{"formula": "SbNiO3", "sg": "Pnma", "xc": "PBEsol+DMFT", "remark": "not the ground state", "largest local d moment surviving at long times in the paramagnet [μ_B]": 1.845, "largest instantaneous d-shell magnetic moment [μ_B]": 1.892}
{"formula": "NbWCo10", "sg": "P312", "xc": "PBEsol+DMFT", "largest local d moment surviving at long times in the paramagnet [μ_B]": 0.489, "largest instantaneous d-shell magnetic moment [μ_B]": 1.733, "quasiparticle mass enhancement factor m*/mb": 1.696}